Calculations on Sc3As2Se (space group P63/mmc) (+3% uniaxial strain along [0001], other dimensions held) with vdW-DF-cx yield a D(E) averaged from about 0.4 eV below to about 0.4 eV above EF of 0.350 states/eV per atom.
With SevenNet-0 (machine-learned potential), we obtain for monoclinic Cu3AuIn5Sn3 (space group Cm) an average volume per atom of 23 A^3/atom.
Calculations on monoclinic Ag2AuSb4 (space group C2/m) with DFT (r2SCAN) yield a ΔEf of 0.1 eV per atom.
Calculations on orthorhombic Nb3B4 (space group Immm) ((100) biaxial strain, ε = -1%) with MS0 yield a D(E) averaged from about 0.2 eV below to about 0.2 eV above EF of 0.279 states/eV per atom.
With DFT (r2SCAN), we obtain for monoclinic LuYO4 (space group Cm) an average electron effective mass of 4.76 m_0.
With MACE-MPA-0 (machine-learned potential), we obtain for monoclinic La6Sb3PSe2 (space group C2/m) a ΔEf of -1.6 eV per atom.
Calculations on tetragonal MgAg2MoSe4 (space group I-4) with AM05 (remark: not the ground state) yield an average volume per atom of 26 A^3/atom.
With DFT (PBEsol), we obtain for monoclinic Al3GaO4 (space group C2) ((001) biaxial strain, ε = +2%) an onset energy of strong light absorption (abs. coeff. 10/μm) of 2.614 eV, a reflectance R at λ = 589 nm of 17.39 %, a 589 nm refractive index of 2.430, a k at 589 nm of 0.000, a 193 nm refractive index of 2.094 and a k at 193 nm of 0.944.
With HSE12, we obtain for cubic MnRhCoSi (space group F-43m) ((001) biaxial strain, ε = -3%) a computed band gap of 0.0 eV.
Calculations on Cr2NiAg (space group P4/mmm) (on the lattice of Cr2NiCu) with HSE03 yield a computed band gap of 0.0 eV.
With DFT (r2SCAN), we obtain for tetragonal Y2TaNbSn2 (space group P-4m2) a crystallographic density Dx of 7.982 g/cm³, an average nearest-neighbor distance of 2.980 Å, an a of 4.212 Å, a c lattice constant of 8.080 Å and an average distance from the Sn site to its 9 nearest neighbors of 3.030 Å.
Calculations on cubic CaGeSe2 (space group Fd-3m) with DFT (LDA) yield an average volume per atom of 23 A^3/atom.
With GFN1-xTB (tight binding), we obtain for InGa4P2As3 (space group Imm2) (-4.5% biaxial strain in the (001) plane) an average volume per atom of 23 A^3/atom.
With DFT (LDA), we obtain for trigonal InTe2 (space group P-3m1) ((10-10) biaxial strain, ε = +0.5%) a D(E) averaged from about 0.2 eV below to about 0.2 eV above EF of 0.533 states/eV per atom, an average Fermi velocity of 8.194 10⁵ m/s, an E(ε) − E(0) of 0.338 meV/atom and an avg. in-plane stress (+ = tension) of 0.367 GPa.
With hybrid DFT (HSE06), we obtain for tetragonal Sr2AlNbO6 (space group P4/mmm) (P4/mmm ordering, 67% unlike pairs) an energy relative to the Fm-3m ordering of 45.40 meV/atom.
Calculations on Co5In2Ni (space group R3m) with DFT (PBEsol) yield a spin polarisation in the vicinity of the Fermi level of -63.52 % and a highest spin moment of any atom of 1.858 μ_B.